{"formula": "CaZnO2", "sg": "Pna21", "xc": "r2SCAN", "maximum longitudinal piezoelectric stress coefficient [C/m2]": 2.25, "largest longitudinal piezoelectric charge coefficient [pC/N]": 248, "max. piezo charge constant d (shear mode) [pC/N]": 303, "magnitude of dh [pC/N]": 69.3, "maximum longitudinal piezoelectric voltage coefficient [mV m/N]": 313, "max. thickness-mode k² [%]": 39.5}
{"formula": "tetragonal Hg2Cd2ZnTe5", "sg": "I-4m2, no. 119", "xc": "r2SCAN+rVV10 and r2SCAN", "maximum longitudinal piezoelectric stress coefficient [C/m2]": 0.08, "largest longitudinal piezoelectric charge coefficient [pC/N]": 1.8, "max. piezo charge constant d (shear mode) [pC/N]": 3.2, "magnitude of dh [pC/N]": 0.0, "maximum longitudinal piezoelectric voltage coefficient [mV m/N]": 14.1, "max. thickness-mode k² [%]": 0.1}
{"formula": "rhombohedral LaGa3(BO3)4", "sg": "R32, no. 155", "xc": "r2SCAN", "maximum longitudinal piezoelectric stress coefficient [C/m2]": 1.04, "largest longitudinal piezoelectric charge coefficient [pC/N]": 9.5, "max. piezo charge constant d (shear mode) [pC/N]": 20.5, "magnitude of dh [pC/N]": 0.0, "maximum longitudinal piezoelectric voltage coefficient [mV m/N]": 75.5, "max. thickness-mode k² [%]": 3.0}
{"formula": "trigonal YScCF2", "sg": "P3m1, no. 156", "xc": "r2SCAN", "maximum longitudinal piezoelectric stress coefficient [C/m2]": 0.96, "largest longitudinal piezoelectric charge coefficient [pC/N]": 6.4, "max. piezo charge constant d (shear mode) [pC/N]": 12.8, "magnitude of dh [pC/N]": 2.8, "maximum longitudinal piezoelectric voltage coefficient [mV m/N]": 21.3, "max. thickness-mode k² [%]": 1.2}
{"formula": "cubic Y5AgSe8", "sg": "F-43m, no. 216", "xc": "r2SCAN+rVV10 and r2SCAN", "maximum longitudinal piezoelectric stress coefficient [C/m2]": 0.02, "largest longitudinal piezoelectric charge coefficient [pC/N]": 0.5, "max. piezo charge constant d (shear mode) [pC/N]": 0.9, "magnitude of dh [pC/N]": 0.0, "maximum longitudinal piezoelectric voltage coefficient [mV m/N]": 5.2, "max. thickness-mode k² [%]": 0.0}
{"formula": "monoclinic BaAu2GeSe2S2", "sg": "C2, no. 5", "xc": "r2SCAN+rVV10 and r2SCAN", "maximum longitudinal piezoelectric stress coefficient [C/m2]": 0.12, "largest longitudinal piezoelectric charge coefficient [pC/N]": 4.0, "magnitude of dh [pC/N]": 1.3, "maximum longitudinal piezoelectric voltage coefficient [mV m/N]": 37.8, "max. thickness-mode k² [%]": 0.3, "square of the largest thickness-shear coupling factor k [%]": 1.3}
{"formula": "monoclinic NH4V(NH3)O(PO4)", "sg": "P21, no. 4", "xc": "r2SCAN+U+rVV10 and HSE06", "maximum longitudinal piezoelectric stress coefficient [C/m2]": 0.27, "largest longitudinal piezoelectric charge coefficient [pC/N]": 5.7, "max. piezo charge constant d (shear mode) [pC/N]": 11.9, "magnitude of dh [pC/N]": 3.8, "maximum longitudinal piezoelectric voltage coefficient [mV m/N]": 106, "max. thickness-mode k² [%]": 1.8}
{"formula": "BaCu2GeSe4", "sg": "P3121", "xc": "r2SCAN+rVV10 and r2SCAN", "maximum longitudinal piezoelectric stress coefficient [C/m2]": 0.04, "largest longitudinal piezoelectric charge coefficient [pC/N]": 0.7, "max. piezo charge constant d (shear mode) [pC/N]": 1.6, "magnitude of dh [pC/N]": 0.0, "maximum longitudinal piezoelectric voltage coefficient [mV m/N]": 6.9, "max. thickness-mode k² [%]": 0.0}